InGaZnO4 (amorphous), O atom (bonded to 1 In, 1 Ga and 1 Zn; 3.45 Å from the defect) at interstitial H (charge -1; as a hydroxyl; nearest metals Ga at 2.5 Å, Ga at 2.5 Å, Ga at 2.8 Å, Ga at 2.9 Å and In at 3.0 Å)
functional: DFT-r2SCAN
remark: such values missed their lab check; a learned potential made the glass; metals trap two of the electrons, and in HSE06 such forms are almost never as stable as charge +1; includes a lasting rearrangement of the glass
¹⁷O quadrupolar coupling constant C_Q: 5.20 MHz
quadrupolar asymmetry parameter ηQ: 0.23